DFT results

With PBE0-D3(BJ)//ωB97X-D3(BJ), we obtain for the gas-phase DEA reaction SnHI2 + e⁻ → SnHI + I⁻ (remark: not checked against measurements) a thermochemical threshold E_th(0 K) of -1.47 eV. Calculations on the gas-phase dissociative electron attachment e⁻ + Ir(MeCp)(CO) → Ir(CO)⁻ + MeCp with ωB97M-V//ωB97X-D3(BJ) (remark: not checked against measurements; a ground state's spin is unsure) yield a thermochemical threshold E_th(0 K) of 2.27 eV. Calculations on H2O adsorbed on a full inhibitor layer of (dimethylamino)trimethylsilane (bound by SiMe3(NMe2) + H* → SiC3H9* + C2H7N; 2.8 per nm²) on amorphous SiO2 with 4.1 OH/nm² (1.45 nm² slab cell, gas phase at 10 Pa) with transition-state theory on r2SCAN+rVV10 (remark: this method missed its lab check on layers' densities and losses; one patch of a glass that a learned potential made; the slab has a lower form) yield a log10 of the equilibrium site occupancy (fraction of sites) by the intact molecule at 250 °C, neglecting reactions of -6.1. Calculations on the aqueous equilibrium [Ba(H2O)9]²⁺ + H3SiO4⁻ ⇌ [Ba(H3SiO4)(H2O)7]⁺ + 2 H2O (ligand, in any protonation state: silicate) with ωB97M-V/SMD//B3LYP-D4 with no outer waters (remark: this method missed its lab check; the method's mean absolute error on like measurements is 8.1 log units) yield a decadic logarithm of the complexation constant at 25 °C of 4.0 and a standard Gibbs energy of reaction (Δ_rG°) at 25 °C of -23.0 kJ mol⁻¹. Calculations on a 4-atom Rh cluster on bare α-Al2O3(0001) (lowest form found, unreacted with the surface) with r2SCAN+rVV10 (remark: this method missed its lab check; the flat form isn't level) yield a binding energy per atom relative to isolated adatoms (positive = bound) of 1.39 eV, an energy cost of splitting off one atom as an isolated adatom of 2.41 eV, an excess energy per atom relative to the bulk metal of 2.29 eV, an average binding energy per atom of the supported cluster, free-atom reference (positive = bound) of 3.50 eV and a fragmentation energy into adsorbed clusters of 2 and 2 atoms of 2.78 eV. With r²SCAN, we obtain for an O atom (bonded to 2 In, 1 Ga and 1 Zn; 2.93 Å from the defect) at an O vacancy holding two H (charge +2; as one H on metal and a hydroxyl; the missing O was bonded to 2 Ga and 1 Zn; nearest metals Ga at 1.9 Å, Ga at 1.9 Å, Zn at 2.6 Å, In at 3.6 Å and Ga at 3.8 Å) in underdense amorphous InGaZnO4 of density 5.24 g/cm³ (remark: such values missed their lab check; a learned potential made the glass) a C_Q(¹⁷O) of 2.86 MHz and an EFG asymmetry parameter η of 0.47. Calculations on the reaction Ru(dmbd)(CO)3* → Ru(CO)3* + dmbd* on Ru(10-11) (dmbd: 2,3-dimethylbutadiene) with r2SCAN+rVV10//rev-vdW-DF2 (remark: the same calculation in rev-vdW-DF2 missed its lab check; it probably has a faster way to split; only an estimate, as no saddle converged) yield an activation energy from the adsorbed reactant of 0.65 eV and a transition-state energy referenced to the vapour-phase reactant of -4.52 eV. With r2SCAN+rVV10, we obtain for a Br atom (bonded to B; one of 3 alike) of gaseous boron tribromide (BBr3) (molecule in isolation) a d_Br-B of 1.90 Å. With ωB97X-D3(BJ), we obtain for gaseous CuCl(vtms)⁻ (doublet, anion of: chloro(vinyltrimethylsilane)copper) a distance between the copper and chlorine atoms of 2.173 Å, a distance from the Cu centre to the nearest ligand C atom of 2.003 Å, a maximum Cu–C distance (central atom to ligand) of 2.129 Å and a Cl-Cu-vtms angle of 164 degrees. With RPBE, we obtain for B2 RuGa (No. 221) (remark: not checked against measurements) an electron-phonon coupling parameter of 0.627, a transport electron-phonon coupling constant λ_tr of 0.765 and a logarithmic average phonon frequency ω_log of 13.1 meV. Calculations on Y on Mg's site in MgO (Fm-3m) (charge +1, no free-carrier scattering, 1e20 defects/cm³) with r2SCAN + T-matrix and Boltzmann transport (remark: this method missed its lab check on dopants that give free carriers) yield a phonon thermal conductivity at 300 K with the defect's mass mismatch but unchanged force constants of 44.6 W/(m·K). Calculations on SiH2F* → SiHF* + H* on Mo(111) with harmonic transition-state theory on rev-vdW-DF2 (remark: this method missed its lab check on barriers) yield a log10(k_f/s⁻¹) at 200 °C of 10.5, a log10(k_f/s⁻¹) at 300 °C of 11.0, a log10(k_f/s⁻¹) at 400 °C of 11.3 and a base-10 logarithm of the per-site reverse rate constant in s⁻¹ at 300 °C and unit coverages of 9.0. Calculations on B at the Σ5 (310)[001] symmetric tilt grain boundary in fcc Ir (interstitial, 4.28 solute atoms per nm²) with r²SCAN yield a minimum B-Ir internuclear distance of 2.07 Å, a Bader charge q_B of the B impurity of 0.41 e and a grain boundary expansion relative to the clean boundary, measured along the boundary normal of 0.16 Å. Calculations on gaseous IrF5 (name: iridium pentafluoride) with binary-encounter-Bethe (BEB) theory on Hartree-Fock orbitals with an ωB97M-V threshold (remark: not checked against measurements; its ionization threshold is unsure; Hartree-Fock's electronic state may differ from DFT's) yield an electron-impact total ionization cross section (TICS) at 15 eV of 0.0485 Å², an electron-impact total ionization cross section (TICS) at 20 eV of 0.475 Å², an electron-impact total ionization cross section (TICS) at 30 eV of 2.90 Å², an electron-impact total ionization cross section (TICS) at 50 eV of 5.93 Å², an electron-impact total ionization cross section (TICS) at 70 eV of 7.35 Å² and an electron-impact total ionization cross section (TICS) at 100 eV of 8.16 Å². With transition-state theory on optB88-vdW//r2SCAN+rVV10, we obtain for the reaction O-[C3H9Si]* + MoO2Cl2 → O-MoOCl2(O[C3H9Si])* at a full inhibitor layer of (dimethylamino)trimethylsilane (bound by SiMe3(NMe2) + H* → SiC3H9* + C2H7N; 2.0 per nm²), less one molecule per cell, on β-Si3N4(0001) with 6.0 OH and 6.0 NH per nm² (1.50 nm² cell, gas at 10 Pa) (remark: not checked against measurements; an unconfirmed saddle; the slab has a lower form; with estimated vibrations) a log10 of the first-order rate constant for reaction of the adsorbed species, in s⁻¹, at 400 °C of -6.4. Calculations on an ordered monolayer of the amine C6H7N (R-NH2 → RNH2*, R = phenyl) on clean TiN(100) surface with BEEF-vdW on rev-vdW-DF2 geometries (remark: this kind of calculation missed its lab check) yield a SAM packing density with the lowest energy per adsorbate (3.2 vs 3.74 vs 4.48) of 3.20 molecules/nm². With RPBE//rev-vdW-DF2, we obtain for the reaction Mo(OH)* → Mo* + OH* on Si-terminated Mo5Si3(110) (remark: this method puts whole depositions too far uphill) a reaction energy relative to isolated adsorbed species, without coadsorbate interactions of 0.85 eV. With PBE0-D3(BJ)//ωB97X-D3(BJ), we obtain for the splitting of a free PHBr molecule into neutral PBr and H fragments (remark: not checked against measurements) a bond dissociation energy (BDE) at 0 K of 2.97 eV. With rev-vdW-DF2, we obtain for Zn_Nb in the outermost atomic layer of Nb(110) a Zn height above the topmost atoms of the clean surface of 0.00 Å, an off-site displacement of Zn of 0.01 Å, a closest zinc–niobium contact distance of 2.80 Å, a Bader charge on Zn of -0.51 e and a maximum displacement of the host atoms of 0.11 Å. Calculations on gaseous CH3CH(CH3)CH2CH(CH3)CH3 (10 Pa in N2 diluent (100 Pa)) with unimolecular rate theory on CCSD(T)//PBE0-D3(BJ) (remark: the same calculation in ωB97M-V missed its lab check on main-group rates) yield a log10 of an upper bound on the total one-step unimolecular decomposition rate in s⁻¹ at 100 °C of -29.5, a log10 of an upper bound on the total one-step unimolecular decomposition rate in s⁻¹ at 200 °C of -18.8, a log10 of an upper bound on the total one-step unimolecular decomposition rate in s⁻¹ at 300 °C of -11.8, a log10 of an upper bound on the total one-step unimolecular decomposition rate in s⁻¹ at 400 °C of -6.9 and a temperature at which the upper bound on the total single-step unimolecular decomposition rate constant reaches 0.01 s⁻¹ of 540 °C. With HSE06 ΔSCF, we obtain for an O atom (bonded to 3 Al at 1.73 to 2.01 Å; 1.4 Å from the defect's centre; 2.3 Å into the amorphous Al2O3 from the interface) at an O vacancy with added 2 H (charge +2; 1.4 Å into the amorphous Al2O3 from the interface) in a stack of amorphous Al2O3 on amorphous InGaZn4O7 (remark: atoms' shifts narrowly missed their lab check; one small model of the interface; includes a wider rearrangement of the stack) an O 1s binding energy shift with respect to the same atom without the defect of 1.71 eV. With HSE, we obtain for P replacing N in GaN (gallium nitride) (total spin moment of 1 μB in the +1 charge state and 0 μB in the 0 charge state) (remark: such values missed their lab check) an effective mode energy in charge state +1, one-dimensional +1/0 configuration coordinate of 33 meV, a lattice relaxation energy in charge state 0, starting from the relaxed structure of charge state +1 of 0.42 eV, a HR factor, q = 0, starting at the q = +1 geometry of 8.5, an effective mode energy in charge state 0, one-dimensional +1/0 configuration coordinate of 40 meV and an emission bandwidth at 0 K for electron capture by a center of charge +1 of 0.38 eV. Calculations on Nb2SnC MAX phase (r2SCAN-relaxed structure) with GGA-PBEsol yield a ρ₀λ product along a (constant mean free path approximation) of 9.65 ×10⁻¹⁶ Ω m², a c-axis ρ₀λ figure of merit in the constant-mean-free-path approximation of 17.4 ×10⁻¹⁶ Ω m² and a ratio λ/⟨σ⟩ of mean free path to direction-averaged conductivity (constant λ) of 11.3 ×10⁻¹⁶ Ω m². With DD-RSH-CAM, we obtain for As on C's site in Si2CN4 (Aea2) (remark: a lower state may be missing; this method missed its lab check on levels) an emission bandwidth at 300 K for electron capture by a center of charge 0 of 0.68 eV. Calculations on the first transition state in the aqueous cleavage of the Si-Si bond of Si(SiH3)(OH)2-SiH3 (a cluster model of silicon) by NH2O⁻ (3 further explicit waters, etchant at 1 mol/L, associative path; at this point: Si-O forms) with ωB97M-V/SMD//B3LYP-D4 yield a Wiberg bond index (WBI) for the Si-Si bond to the departing group of 0.92, an IAO-derived charge of the silicon center of 1.08 e, an IAO charge q(Si) of the leaving atom of 0.31 e and a Wiberg bond index of the forming Si–O bond of 0.17. With PBEsol ΔSCF on HSE06 geometries, we obtain for a Si atom (bonded to 4 O at 1.59 to 1.61 Å; 6.1 Å into the amorphous SiO2 from the interface) in a stack of a-HfO2/a-SiO2 stack (model 2) (remark: atoms' shifts narrowly missed their lab check; one small model of the interface; the frozen core made Si's shifts 12% too large in test molecules) a Si 2p chemical shift from the average binding energy in the bulk-like region of the amorphous SiO2 of -0.04 eV, an initial-state Si 2p core-level shift with respect to the average line position inside the a-SiO2 of -0.08 eV and a final-state contribution to the Si 2p core-level shift relative to the mean line inside the amorphous SiO2 of 0.04 eV. With r2SCAN+rVV10//rev-vdW-DF2, we obtain for Ni(EtCp)2 adsorbed on Al/Ni-terminated NiAl(110) precovered with 12.2 Al per nm² (A = 1.64 nm²) (remark: the same calculation in rev-vdW-DF2 missed its lab check on clean surfaces; it binds differently on the clean surface) a weakening of adsorption relative to the clean surface (positive if weaker) of -0.35 eV. Calculations on the elementary step *Al(CH3CH(CH2)CH3)Cl → *Al(CH3CH(CH2)CH3) + *Cl on the Al termination of γ-TiAl(110) with harmonic transition-state theory on r2SCAN+rVV10//rev-vdW-DF2 (remark: the same calculation in rev-vdW-DF2 missed its lab check on barriers; the slab's lower magnetic state isn't used) yield a log10(k_f/s⁻¹) at 200 °C of 10.4, a log10(k_f/s⁻¹) at 300 °C of 10.7, a log10(k_f/s⁻¹) at 400 °C of 11.0 and a base-10 logarithm of the per-site reverse rate constant in s⁻¹ at 300 °C and unit coverages of 11.9. With B2GP-PLYP-D3(BJ)//ωB97X-D3(BJ), we obtain for the gas-phase DEA reaction GeCl3I + e⁻ → GeCl2I + Cl⁻ (remark: not checked against measurements) a thermochemical threshold E_th(0 K) of 0.14 eV. With r²SCAN, we obtain for V_O with added S near the a-SiO2/a-InGaZnO4 interface (model 2) (0.5 Å into the a-InGaZnO4 from interface 1) (remark: one site in one model; shallow levels aren't counted; includes a wider rearrangement of the stack) a most stable defect charge state with the Fermi energy at the amorphous InGaZnO4 valence-band edge of 2 e and a q at E_F = E_CBM of amorphous InGaZnO4 of 0.00 e. Calculations on O replacing Ge in zincblende GeSi (ordered model, charge state 0, off-center O after relaxation, akin to a vacancy–interstitial complex, defect density 1e20 cm^-3) with HSE06 (partly with r2SCAN force constants) + T-matrix and Boltzmann transport (remark: the same calculation in r2SCAN missed its lab check; from a small supercell, whose images affect the defect strongly; the real, disordered material conducts heat much less well) yield an average mass-only phonon-defect scattering rate at 0.5 THz of 0.0056 ns⁻¹, an average mass-only phonon-defect scattering rate at 1 THz of 0.089 ns⁻¹, an average mass-only phonon-defect scattering rate at 1.5 THz of 0.46 ns⁻¹, an average mass-only phonon-defect scattering rate at 2 THz of 1.5 ns⁻¹, an average mass-only phonon-defect scattering rate at 3 THz of 13 ns⁻¹ and an average mass-only phonon-defect scattering rate at 4 THz of 53 ns⁻¹. Calculations on the gas-phase ion-pair formation e⁻ + InH(NMe2)2 → In(NMe2)2⁺ + H⁻ + e⁻ with ωB97M-V//ωB97X-D3(BJ) (remark: not checked against measurements; a ground state's spin is unsure) yield a thermochemical threshold E_th(0 K) of 8.63 eV.